Simulation summary

Sr2Ni3, (100) film, about 8 Å thick
functional: HISS
calculated bandgap: 0.00 eV

tetragonal Sr2Ag in I4/mcm, #140, (101) facet, 15.8 Å thick film
functional: HSE12s
calculated bandgap: 0.00 eV

RhPt2Zn in R-3m, (11-20) surface, 9.6 Å film
functional: r²SCAN+D3(BJ)
calculated bandgap: 0.00 eV

cubic MoO2 in Fm-3m, #225, (111) facet, 8.5 Å thick film
functional: HSE
remark: doubtful: two programs disagree under PBEsol
calculated bandgap: 2.37 eV

monoclinic ordered PbS0.75Se0.25 in P2_1/m, #11, (010) facet, 8.4 Å thick film
functional: HISS+SOC
calculated bandgap: 1.74 eV

tetragonal ZnGa2SiAs4 in I-42m, #121
functional: rVV10
calculated bandgap: 0.23 eV

trigonal Ni2Ga2Al in P-3m1, #164, (11-20) facet, 8.0 Å thick film
functional: HISS+SOC
calculated bandgap: 0.00 eV

hexagonal Mg3La3PdAu2 in P-62m, #189, (10-10) facet, 6.7 Å thick film
functional: r²SCAN+SOC
calculated bandgap: 0.00 eV